Simulation summary

- α-cristobalite SiO<sub>2</sub>(101) surface with 4.9 single silanol groups/nm², reaction O-Zr(NMe2)2(OH)* + H2O → O-Zr(NMe2)(OH)2* + HNMe2 (co-reactant's ligand exchange; following O-H* + Zr(NMe2)4 → O-Zr(NMe2)3* + HNMe2 and then O-Zr(NMe2)3* + H2O → O-Zr(NMe2)2(OH)* + HNMe2; the grafted Zr is bonded to one O and one OH of the surface), A<sub>cell</sub> = 1.63 nm²: r2SCAN+rVV10 (remark: charges from the smooth valence density) Bader charge Q<sub>B</sub> (reacting Zr, TS) 2.58 e, Bader charge Q<sub>B</sub> (reacting N, TS) -1.30 e, Bader charge Q<sub>B</sub> (reacting O, TS) -1.31 e, Bader charge Q<sub>B</sub> (reacting H, TS) 0.57 e